First-principles data

Al3GaP4 (No. 215), Al-site Rh, alloy with an ordered atomic arrangement; DD-RSH-CAM; PL band width W(300 K) for electron capture by the 0 state 0.30 eV
rhombohedral LAO, La-site B; DD-RSH-CAM (remark: a lower state may be missing); PL band width W(300 K) for electron capture by the +1 state 0.77 eV